gaseous Co(O2CH) (name: (formato)cobalt) was studied in r2SCAN-D4//ωB97X-D3(BJ) (remark: not checked against measurements), where its vertical ionization potential equals 7.85 eV, its IP_ad equals 7.63 eV, its vertical electron affinity (VEA) equals 1.15 eV, its electron affinity (adiabatic, anion rearranged) equals 1.37 eV and its VDE of the anion after isomerisation equals 1.95 eV. Within B2GP-PLYP-D3(BJ)//ωB97X-D3(BJ), gaseous AlH2(NH2) (name: amidodihydridoaluminium) is found to have a vertical ionization potential of 10.06 eV. Within CCSD(T)//ωB97X-D3(BJ), gaseous MoCl(OH) (name: chloro(hydroxo)molybdenum) (remark: not checked against measurements) is found to have a vertical ionization potential of 8.34 eV, an IP_ad of 7.86 eV, a vertical electron affinity (VEA) of 1.01 eV, an AEA of 1.55 eV and a VDE (anion) of 1.99 eV. Within CCSD(T)//ωB97X-D3(BJ), gaseous InBr3(C2H4) (name: tribromo(ethylene)indium) (remark: not checked against measurements) is found to have a vertical ionization potential of 10.45 eV, an IP_ad of 9.66 eV, a vertical electron affinity (VEA) of 0.68 eV, an AEA of 1.99 eV and a VDE (anion) of 3.17 eV. gaseous IrF(CO) (name: carbonylfluoroiridium) was studied in ωB97M-V//ωB97X-D3(BJ) (remark: not checked against measurements), where its vertical ionization potential equals 10.08 eV, its IP_ad equals 9.61 eV, its vertical electron affinity (VEA) equals 2.80 eV, its AEA equals 2.95 eV and its VDE (anion) equals 3.13 eV. Within PBE0-D3(BJ)//ωB97X-D3(BJ), gaseous InCpMe (name: (cyclopentadienyl)(methyl)indium) (remark: not checked against measurements) is found to have a vertical ionization potential of 6.53 eV, an IP_ad of 5.83 eV, a vertical electron affinity (VEA) of 0.93 eV, an electron affinity (adiabatic, anion rearranged) of 1.72 eV and a VDE of the anion after isomerisation of 2.31 eV. gaseous GeClBr (name: bromochlorogermylene) was studied in B2GP-PLYP-D3(BJ)//ωB97X-D3(BJ), where its vertical ionization potential equals 10.10 eV. Within CCSD(T)//ωB97X-D3(BJ), gaseous AuCl(CNMe) (name: chloro(methyl isocyanide)gold) (remark: not checked against measurements) is found to have a vertical ionization potential of 9.38 eV, an IP_ad of 9.34 eV, an AEA of 0.58 eV and a VDE (anion) of 1.85 eV. Within B2GP-PLYP-D3(BJ)//ωB97X-D3(BJ), gaseous disilazane is found to have a vertical ionization potential of 9.78 eV and an IP_ad of 9.23 eV. Within B2GP-PLYP-D3(BJ)//ωB97X-D3(BJ), gaseous NbI2 (name: niobium diiodide) (remark: not checked against measurements) is found to have a vertical ionization potential of 7.92 eV, an IP_ad of 7.50 eV and an AEA of 1.88 eV. gaseous AsH2Br (name: bromoarsine) was studied in r2SCAN-D4//ωB97X-D3(BJ) (remark: this method's mean absolute error is over its lab check's limit), where its vertical ionization potential equals 9.79 eV. gaseous CH2SiMe3 (name: trimethylsilylmethyl radical) was studied in PBE0-D3(BJ)//ωB97X-D3(BJ) (remark: not checked against measurements), where its vertical ionization potential equals 8.67 eV, its adiabatic IP (cation undergoes rearrangement) equals 6.39 eV, its vertical electron affinity (VEA) equals 0.40 eV and its VDE (anion) equals 1.00 eV. Within r2SCAN-D4//ωB97X-D3(BJ), gaseous SeO2Br2 (name: dibromodioxoselenium) (remark: not checked against measurements) is found to have a vertical ionization potential of 10.98 eV, a vertical electron affinity (VEA) of 2.52 eV, an AEA of 3.94 eV and a VDE (anion) of 4.52 eV. Within PBE0-D3(BJ)//ωB97X-D3(BJ), gaseous Mg(NMe2)2 (name: bis(dimethylamido)magnesium) (remark: not checked against measurements) is found to have a vertical ionization potential of 7.01 eV, an IP_ad of 7.01 eV, an AEA of 0.60 eV and a VDE (anion) of 1.18 eV. gaseous Cu(OAc)2 (name: bis(acetato)copper) was studied in ωB97M-V//ωB97X-D3(BJ) (remark: not checked against measurements; far from the other functionals; spin-contaminated), where its vertical ionization potential equals 9.82 eV. gaseous IrH(PF3)2 (name: hydridobis(trifluorophosphine)iridium) was studied in ωB97M-V//ωB97X-D3(BJ) (remark: not checked against measurements), where its vertical ionization potential equals 8.88 eV, its IP_ad equals 7.85 eV, its vertical electron affinity (VEA) equals 1.40 eV, its AEA equals 2.10 eV and its VDE (anion) equals 2.67 eV. Within B2GP-PLYP-D3(BJ)//ωB97X-D3(BJ), gaseous Zn(SiCl3)Cl (name: chloro(trichlorosilyl)zinc) (remark: not checked against measurements) is found to have a vertical ionization potential of 10.50 eV, an IP_ad of 9.87 eV, a vertical electron affinity (VEA) of 0.15 eV, an AEA of 1.26 eV and a VDE (anion) of 2.41 eV. gaseous AsCl2(NEtMe) (name: dichloro(ethylmethylamino)arsine) was studied in CCSD(T)//ωB97X-D3(BJ) (remark: not checked against measurements), where its vertical ionization potential equals 9.14 eV, its AEA equals 1.25 eV and its VDE (anion) equals 3.07 eV. Within ωB97M-V//ωB97X-D3(BJ), gaseous GaBr2 (name: gallium dibromide) (remark: not checked against measurements) is found to have a vertical ionization potential of 8.90 eV, an IP_ad of 7.83 eV, a vertical electron affinity (VEA) of 2.49 eV, an AEA of 3.16 eV and a VDE (anion) of 3.68 eV. Within r2SCAN-D4//ωB97X-D3(BJ), gaseous RuH(CO)3 (name: tricarbonylhydridoruthenium) (remark: not checked against measurements) is found to have a vertical ionization potential of 9.21 eV, an IP_ad of 7.43 eV, a vertical electron affinity (VEA) of 1.92 eV, an AEA of 2.41 eV and a VDE (anion) of 3.15 eV. gaseous CH2I (name: iodomethyl radical) was studied in r2SCAN-D4//ωB97X-D3(BJ) (remark: not checked against measurements), where its vertical ionization potential equals 8.54 eV, its vertical electron affinity (VEA) equals 0.26 eV, its AEA equals 0.94 eV and its VDE (anion) equals 1.71 eV. gaseous GaMe2(NMe2) (name: (dimethylamido)dimethylgallium) was studied in PBE0-D3(BJ)//ωB97X-D3(BJ), where its vertical ionization potential equals 7.74 eV. gaseous B(SH)3 (name: tris(sulfanyl)borane) was studied in ωB97M-V//ωB97X-D3(BJ) (remark: not checked against measurements), where its vertical ionization potential equals 9.82 eV and its IP_ad equals 9.61 eV. gaseous GeCl2(NMe2)2 (name: dichlorobis(dimethylamino)germane) was studied in r2SCAN-D4//ωB97X-D3(BJ) (remark: not checked against measurements), where its vertical ionization potential equals 8.07 eV, its IP_ad equals 7.79 eV, its AEA equals 1.07 eV and its VDE (anion) equals 2.43 eV.